B20 cobalt monosilicide in P2₁3 | PBE (remark: doubtful: it includes the strain energy of another functional's geometry) | ΔEf -0.59 eV/atom; vs measured: formation enthalpy -100 kJ/mol (298 K)
SrAs2O6 in P-31m, on the lattice of CaAs2O6 | r²SCAN (remark: doubtful) | directionally averaged hole effective mass (harmonic mean) 2.763 m0
In2Ga3P3As2 in Cm, -0.75% biaxial strain in the (100) plane | PBE | distance from arsenic to the furthest atom in its first coordination sphere 2.663 Å | strain component in the direction normal to (100) 0.459 %
Ti₃Mo₅N₈ in Pmm2, uniaxial strain ∥ [001]: +3% | r²SCAN | atomic volume 10.0 A^3/atom